Simulation summary

Compound	Symmetry	Case	Functional	Mean atomic volume [Å3/atom]
GaAl3Sb3As	Pmm2	-	SevenNet-l3i5 (machine-learned potential)	28.6
calcium cadmium oxide CaCdO2	R-3m	-	PET-OMAD-S (machine-learned potential)	13.2
Sr-In compound SrIn2	Imma	-	DFT (LDA)	27.8
Mg-Nb-Ir-Zn compound MgNbIrZn	F-43m	-	r2SCAN+rVV10	15.6
Mg2Zn3S3Te2	R3m	+2% uniaxial strain along [1-100]	DFT-PBEsol	24.2
Cu2SnSiP4	I-4	-	r2SCAN+D3(BJ)	19.0
indium gallium aluminum phosphide InGa5Al2P8	R3m	-	DFT-PBEsol	20.8
W-Al compound WAl5	R32	+2.4% uniaxial strain along [1-100]	HISS	15.2
Na4H2O2BrCl	Pm	-	DFT-PBEsol	15.8
magnesium zinc oxide MgZnO2	I41/amd	-1.5% biaxial strain in the (001) plane	WC	9.4
Cd2SnSiAs4	I-42m	-	DFT (r2SCAN)	26.1
magnesium zinc telluride Mg5ZnTe6	P-31m	-1% uniaxial strain along [0001]	SG4	24.9